Simulation summary

Compound; Symmetry; System; Method; Remark; Result
ordered In0.8Ga0.2As; Imm2; -; SCAN; doubtful: it includes the strain energy of another functional's geometry; formation enthalpy -0.33 eV atom⁻¹
TiSiC2; P3m1; point defect Ta_Ti (site 1 of 2), site fraction 1/8; PBE0; -; calculated electronic gap between occupied and empty levels 0.000 eV